Compound, Symmetry, System, Functional, Remark, Result
AlAs2In, No. 38, "neutral V_As center (next to 3 Al, 1 As and 1 In), 48-atom simulation cell, with respect to the elemental phases", HSE06, doubtful: it includes the strain energy of another functional's geometry, defect formation energy 0.76 eV
Co3Si2, No. 164, "Al_Si center, 1/12 substitution", mBEEF, -, density of states within about 0.4 eV of the Fermi level 0.405 states/eV per atom
GaH6Na3, No. 225, -, SG4, -, calculated band gap 0.53 eV
AgAuBa2Sb2, No. 187, "neutral V_Au center, 24-atom simulation cell, with respect to the elemental phases", AM05, doubtful: it includes the strain energy of another functional's geometry, defect formation energy 0.86 eV
AlGa3Ni8Sc2Ti2, No. 8, -, HSE06, -, density of states within about 0.4 eV of the Fermi level 0.518 states/eV per atom
HfTiS4, P21, "(100) surface, 11.6 Å film", LDA, -, ionization energy 6.24 eV
Ga3InK4S8, No. 1, -, HSEsol, -, calculated band gap 3.49 eV
I10La6Os, No. 2, "neutral Os_i center, 34-atom simulation cell, with respect to the elemental phases", r2SCAN, -, defect formation energy 2.43 eV
(10-10)-oriented Ba2PdSn6 surface, No. 164, 17.8 Å thick film, r2SCAN+SOC, -, density of states within about 0.2 eV of the Fermi level 0.329 states/eV per atom
(10-10)-oriented F6GeK2Mn surface, No. 148, 7.0 Å thick film, PBEsol+DMFT, -, calculated band gap 5.53 eV
F9PdPt2, No. 150, -, PBEsol, doubtful: the cell and its end members may not have kept one structure, energy of mixing from PdF3 and PtF3 in the P321 structure -58.52 meV/atom
ZrTi4, I4/m, "(100) surface, 13.1 Å film", optB88-vdW, doubtful: it includes the strain energy of another functional's geometry, surface energy 1.92 J/m2